Calculated properties

## (100) tetragonal SrPt₂GaAl surface (I4̄m2), 4.2 Å slab
PBEsol results
workfunction: 3.51 eV